With DFT (r2SCAN), we obtain for Ca2Pt3AlSi4 (#115) a unscreened plasma energy of free electrons of 5.17 eV, a least unscreened plasma energy over polarisations of 3.90 eV, a lowest plasmon of 17.03 eV, a plasmonic quality −ε1/ε2 at 633 nm of 0.52, a sunlight absorbed by an opaque piece of 40 % and a daylight through a 10 nm film of 42 %.